First-principles data

Within PET-OMat-S (machine-learned potential), L12 NbRu3 (+1.2% uniaxial strain along [110]) is found to have a total energy per atom referenced to zero strain of 2.006 meV atom⁻¹ and a uniaxial stress σ (positive in tension) of 3.544 GPa.
CrFCl2 [No. 71] was studied in TASK, where its mh* (harmonic average over directions) equals 2.095 mₑ and its largest atomic spin magnetic moment equals 2.924 μ_B.
the scandium tin nitride Sc6Sn2N [No. 164] was studied in SevenNet-0 (machine-learned potential), where its E_form equals -0.92 eV/atom.
Within r2SCAN+rVV10, intermetallic Ni2GaSnAl [No. 10] is found to have a DOS within ~0.4 eV of EF of 0.232 states/eV per atom.